DFT results

AgPt$_4$Zn$_3$ (#139) by MACE-MPA-0 (machine-learned potential) → G$_H$ 56.97 GPa, E$_{Hill}$ 152.7 GPa, c$_{11}$ 219.3 GPa, c$_{12}$ 135.9 GPa, c$_{13}$ 131.8 GPa, c$_{33}$ 197.2 GPa
BeHg$_4$S$_5$ (#160) by PET-OMat-S (machine-learned potential) → formation energy from the elements -0.21 eV atom⁻¹
Ta$_2$Mn$_3$Al (#65), under biaxial strain of +2.4% in the (001) plane, other dimensions fixed by MACE-MPA-0 (machine-learned potential) → E$_{strained}$ − E$_{unstrained}$ 22.03 meV per atom, mean in-plane stress σ$_∥$ (positive = tensile) 9.944 GPa
Sc$_6$TaO$_{12}$ (#148) by MACE-MPA-0 (machine-learned potential) → wavenumber of the lowest-lying optical phonon at the Brillouin zone centre (negative if imaginary) 126.8 cm⁻¹